Calculated properties

compound	space group	case	theory	remark	electron affinity (EA) [eV]
InGaNAs	P3m1	(11-20) surface, 5.6 Å film	PBE+D3(BJ)	-	4.55
Cs2SnI6	Fm-3m	(111) surface, 20.0 Å film	DFT-PBEsol	-	5.49
Cd2ZnS2Se	Imm2	(010) surface, 6.1 Å film	HSE06@PBE	-	3.58
HfO2	-	(100) film, about 8 Å thick, with Se for the outermost O	DFT-r2SCAN	-	4.81
Pb₂Sn₂SO₃	-	ultrathin sheet	HSE06@PBE	-	2.33
ScSbSe2Te	R3m	sheet, 2 layers	DFT-PBE	doubtful	3.95
MoSSe	Cm	sheet, 1 layer	r2SCAN+D3(BJ)	doubtful	3.96
sodium lead oxide Na₂PbO₂	P2₁2₁2₁, #19	(010) slab, 13.5 Å thick film	DFT-PBEsol	-	1.84
In₂AlPAs₂	P3m1, #156	(11-20) slab, 4.2 Å thick film	PBEsol+D3	-	3.54
ordered In₀.₅Ga₀.₅Sb	P3m1, #156	(11-20) slab, 9.1 Å thick film	PBE+D3	-	3.81
zinc bromide ZnBr₂	-	ultrathin sheet	DFT-r2SCAN	-	3.32
Sc2TaNbO8	Immm	(001) surface, 3.4 Å film	revPBE	-	3.85